First-principles data

At the r2SCAN meta-GGA level, the (100) surface of tetragonal Sr₂IrNiO₆ (space group I4/m) (8.2 Å thick film) shows a mean distance to the nearest neighbour of 2.006 Å, a distance between the film's outermost nuclei of 7.593 Å and a shortest distance between two atoms of 1.786 Å. According to GW (G0W0 from HSE06), monoclinic CsLiMgS₂ (space group C2/m) has a calculated widest gap near the Fermi level of 5.011 eV and a calculated gap between filled and empty levels of 5.011 eV.